DFT results

With revPBE, we obtain for Zn₂GeSiN₄ (Pc) (remark: doubtful: it includes the strain energy of another functional's geometry) an energy of formation of -0.46 eV per atom. Calculations on Cr₈CN₃ (C222) with DFT (PBEsol) yield an energy of formation of -0.37 eV per atom. Calculations on CdV2O6 (C2/m) with DFT (PBEsol) yield an energy of formation of -2.16 eV per atom. Calculations on Ga₃AlAs₄ (Cm) with PBE+D3(BJ) (remark: doubtful: it includes the strain energy of another functional's geometry) yield an energy of formation of -0.32 eV per atom. With PBEsol+D3(BJ), we obtain for a 2D sheet of BiSbSe₃ (R3m) (thickness 1 layer) an energy of formation of -0.24 eV per atom. Calculations on Ni₂BiAsP₂ (P2₁) with PET-OMat-S (machine-learned potential) yield an energy of formation of -0.16 eV per atom. With DFT (PBEsol), we obtain for ZnCdSi₂O₆ (Cm) an energy of formation of -2.05 eV per atom. With DFT (PBE), we obtain for Heusler TiRu₂Al (remark: doubtful: it includes the strain energy of another functional's geometry) an energy of formation of -0.74 eV per atom. Calculations on alpha-lithium aluminium oxide (R3̄m) with DFT (PBEsol) (remark: doubtful: it includes the strain energy of another functional's geometry) yield an energy of formation of -2.83 eV per atom. Experiment gives LiAlO2 (phase not stated) a formation enthalpy of -1188.7 kJ/mol (298 K). With PBE+D3(BJ), we obtain for WMoS₂Te₂ (Cm) an energy of formation of -0.52 eV per atom. With DFT (PBE), we obtain for Mg₃Cd₃S₃Te₂Se (P31m) an energy of formation of -0.83 eV per atom. Calculations on Sn3SiGe2O12 (P2) with DFT (PBE) yield an energy of formation of -1.66 eV per atom. Calculations on AsP (Cmc2₁) with PET-OMAD-S (machine-learned potential) (remark: doubtful: it includes the strain energy of another functional's geometry) yield an energy of formation of 0.06 eV per atom. Calculations on BaSrMn₂O₆ (P6̄m2) with DFT (PBEsol) (remark: not the ground state) yield an energy of formation of -2.33 eV per atom. Calculations on Ti₃SnO₈ (R3̄) with DFT (PBE) yield an energy of formation of -2.48 eV per atom. Calculations on a sheet of SnF4 (I4/mmm) (1 layer) with DFT-LDA (remark: doubtful: it includes the strain energy of another functional's geometry) yield an energy of formation of -2.52 eV per atom.